DFT results

Q: What does HSE06 give for BaMgLi₂V₂O₈ (#147)?
A: The density ρ is 3.961 g/cm^3, the average distance from each atom to its closest neighbor is 1.848 Å, the cell length a is 5.227 Å, the c is 7.184 Å and the average distance from the Li site to its 4 nearest neighbors is 1.993 Å.

Q: What does r2SCAN give for Rb₂NaTcO₄ (#82)?
A: The density ρ is 4.040 g/cm^3, the average distance from each atom to its closest neighbor is 2.138 Å, the cell length a is 6.242 Å, the c is 7.507 Å and the average distance from the Na site to its 4 nearest neighbors is 2.292 Å.

Task: estimate the r2SCAN result for Zr₂TiCu (#123).
Answer: density ρ 6.508 g/cm^3, average distance from each atom to its closest neighbor 2.894 Å, cell length a 3.099 Å, c 7.808 Å and average distance from the Cu site to its 8 nearest neighbors 2.853 Å

Task: estimate the r2SCAN result for K₂CdPbO₄ (#121).
Answer: density ρ 4.890 g/cm^3, average distance from each atom to its closest neighbor 2.228 Å, cell length a 5.044 Å, c 12.33 Å and average distance from the K site to its 4 nearest neighbors 2.593 Å

Q: What does r2SCAN give for TiCuAl₂ (#225)?
A: The density ρ is 4.718 g/cm^3, the average distance from each atom to its closest neighbor is 2.664 Å, the cell length a is 6.152 Å and the average distance from the Cu site to its 8 nearest neighbors is 2.664 Å.

Task: estimate the r2SCAN result for In₃GaN₄ (#160).
Answer: density ρ 6.711 g/cm^3, average distance from each atom to its closest neighbor 2.076 Å, cell length a 3.446 Å, c 33.94 Å and average distance from the N site to its 4 nearest neighbors 2.115 Å

Task: estimate the r2SCAN result for AgCuIn4 (P4/mmm).
Answer: density ρ 7.787 g/cm^3, average distance from each atom to its closest neighbor 2.759 Å, cell length a 4.513 Å, c 6.604 Å and average distance from the In site to its 9 nearest neighbors 3.007 Å

Task: estimate the r2SCAN result for NiAgIn4 (P4/mmm).
Answer: density ρ 8.012 g/cm^3, average distance from each atom to its closest neighbor 2.706 Å, cell length a 4.422 Å, c 6.632 Å and average distance from the Ni site to its 8 nearest neighbors 2.677 Å

Task: estimate the r2SCAN result for LiAg3O2 (Amm2).
Answer: density ρ 7.239 g/cm^3, average distance from each atom to its closest neighbor 2.016 Å, cell length a 3.082 Å, lattice constant b 7.808 Å, c 6.911 Å and average distance d_avg from Li to the 3 nearest atoms 1.854 Å
As measured, LiAg3O2 (Ibam) has a density of 7.04 g/cm³.

Task: estimate the r2SCAN result for Hg₇Se₄Te₃ (#160).
Answer: density ρ 9.745 g/cm^3, average distance from each atom to its closest neighbor 2.913 Å, cell length a 4.149 Å, c 72.11 Å and average distance from the Hg site to its 6 nearest neighbors 2.949 Å

Q: What does r2SCAN give for Zr₄CoAg (#123)?
A: The density ρ is 7.365 g/cm^3, the average distance from each atom to its closest neighbor is 2.915 Å, the cell length a is 3.225 Å, the c is 11.52 Å and the average first-shell bond length around the Zr site is 3.096 Å.

Q: What does r2SCAN+D3(BJ) give for Nb₂O₅ (#59)?
A: The density ρ is 4.524 g/cm^3, the average distance from each atom to its closest neighbor is 1.855 Å, the cell length a is 3.815 Å, the lattice constant b is 12.90 Å and the average distance d_avg from Nb to the 5 nearest atoms is 1.968 Å.
As measured, Nb2O5 (phase not stated) has a density of 4.55 g/cm³.

Q: What does HSE06 give for Al₃InP₃Sb (#25)?
A: The density ρ is 3.590 g/cm^3, the average distance from each atom to its closest neighbor is 2.422 Å, the cell length a is 4.061 Å, the lattice constant b is 8.122 Å, the c is 5.756 Å and the average distance d_avg from In to the 4 nearest atoms is 2.561 Å.

Q: What does r2SCAN give for Zr₂TiSi₆ (#21)?
A: The density ρ is 4.657 g/cm^3, the average distance from each atom to its closest neighbor is 2.623 Å, the cell length a is 4.887 Å, the lattice constant b is 8.577 Å, the c is 6.786 Å and the average distance from the Ti site to its 10 nearest neighbors is 2.758 Å.

Q: What does r2SCAN give for ScNiCoIn (F-43m)?
A: The density ρ is 7.564 g/cm^3, the average distance from each atom to its closest neighbor is 2.704 Å, the cell length a is 6.245 Å and the average distance from the Ni site to its 8 nearest neighbors is 2.704 Å.

Q: What does r2SCAN give for InAl₄NAs₄ (#160)?
A: The density ρ is 4.198 g/cm^3, the average distance from each atom to its closest neighbor is 2.306 Å, the cell length a is 3.925 Å, the c is 47.72 Å and the average first-shell bond length around the Al site is 2.387 Å.

Q: What does r2SCAN give for Hf3TiC4 (P4/mmm)?
A: The density ρ is 10.95 g/cm^3, the average distance from each atom to its closest neighbor is 2.237 Å, the cell length a is 3.239 Å, the c is 9.124 Å and the average distance from the Ti site to its 6 nearest neighbors is 2.265 Å.

Task: estimate the r2SCAN+rVV10 result for Sn₂TiS₃Se₃ (#146).
Answer: density ρ 4.782 g/cm^3, average distance from each atom to its closest neighbor 2.526 Å, cell length a 6.404 Å, c 18.14 Å and average distance from the Sn site to its 6 nearest neighbors 2.635 Å

Task: estimate the r2SCAN result for Ca₂SeTe (#187).
Answer: density ρ 3.289 g/cm^3, average distance from each atom to its closest neighbor 3.016 Å, cell length a 5.224 Å, c 6.126 Å and average distance from the Ca site to its 4 nearest neighbors 3.028 Å

Task: estimate the r2SCAN result for half-Heusler TiCoSb (#216) ([110] axis strained uniaxially by -2%).
Answer: density ρ 7.638 g/cm^3, average distance from each atom to its closest neighbor 2.504 Å, min. Co–1NN distance 2.497 Å, longest center-to-vertex distance in the Co coordination polyhedron 2.557 Å and ⟨ε_⊥⟩ 0.582 %

Task: estimate the r2SCAN result for BaAu₃Si (#221).
Answer: density ρ 10.31 g/cm^3, average distance from each atom to its closest neighbor 2.684 Å, cell length a 4.957 Å and min. NN distance for Au 2.478 Å

Task: estimate the r2SCAN result for SrAl₂S₄ (#66).
Answer: density ρ 2.702 g/cm^3, average distance from each atom to its closest neighbor 2.376 Å, cell length a 5.937 Å, lattice constant b 10.55 Å, c 10.59 Å and average distance from the S site to its 2 nearest neighbors 2.263 Å

Task: estimate the r2SCAN result for InAl₃Sb₄ (#215).
Answer: density ρ 4.595 g/cm^3, average distance from each atom to its closest neighbor 2.702 Å, cell length a 6.272 Å and average distance from the Sb site to its 4 nearest neighbors 2.717 Å

Q: What does r2SCAN give for vacancy-ordered double perovskite Cs₂HfBr₆?
A: The density ρ is 4.644 g/cm^3, the average distance from each atom to its closest neighbor is 2.899 Å, the cell length a is 10.97 Å and the average distance from the Hf site to its 6 nearest neighbors is 2.618 Å.
Measurements on Cs2HfBr6 (Fm-3m) find a = 10.91 Å (K2PtCl6 type).

Task: estimate the r2SCAN result for Y₃Zr₃SbAs₅ (#8).
Answer: density ρ 6.229 g/cm^3, average distance from each atom to its closest neighbor 2.759 Å, cell length a 6.953 Å, lattice constant b 12.02 Å, c 7.009 Å and ∠(a, c) of the conventional cell 109.3 °

Task: estimate the HSE06 result for YSc₂GaN₄ (#25).
Answer: density ρ 4.386 g/cm^3, average distance from each atom to its closest neighbor 2.058 Å, cell length a 3.452 Å, lattice constant b 7.052 Å, c 4.737 Å and average distance from the Sc site to its 4 nearest neighbors 2.102 Å

Task: estimate the r2SCAN result for Ti₂Nb₅ (#166).
Answer: density ρ 7.501 g/cm^3, average distance from each atom to its closest neighbor 2.823 Å, cell length a 4.605 Å, c 20.26 Å and average distance from the Ti site to its 8 nearest neighbors 2.836 Å

Task: estimate the HSE06 result for Ba₆HfO₈ (#225).
Answer: density ρ 6.062 g/cm^3, average distance from each atom to its closest neighbor 2.433 Å, cell length a 10.74 Å and average distance from the Ba site to its 6 nearest neighbors 2.721 Å

Q: What does r2SCAN give for ZrMoSi2 (P21/m)?
A: The density ρ is 6.384 g/cm^3, the average distance from each atom to its closest neighbor is 2.558 Å, the cell length a is 5.054 Å, the lattice constant b is 4.044 Å, the c is 6.207 Å and the ∠(a, c) of the conventional cell is 93.72 °.

Task: estimate the r2SCAN result for Ru4Zr3Ge (Im-3m).
Answer: density ρ 9.603 g/cm^3, average distance from each atom to its closest neighbor 2.762 Å, cell length a 6.379 Å, average distance d_avg from Ge to the 8 nearest atoms 2.762 Å and average distance d_avg from Zr to the 8 nearest atoms 2.762 Å

Task: estimate the r2SCAN result for HfRuNiZn (#47).
Answer: density ρ 11.74 g/cm^3, average distance from each atom to its closest neighbor 2.647 Å, cell length a 3.387 Å, lattice constant b 4.070 Å, c 4.142 Å and average distance from the Hf site to its 14 nearest neighbors 2.834 Å

Task: estimate the r2SCAN result for HfZrO₄ (#88).
Answer: density ρ 8.248 g/cm^3, average distance from each atom to its closest neighbor 2.061 Å, cell length a 5.076 Å, c 10.43 Å and average distance from the Zr site to its 4 nearest neighbors 2.075 Å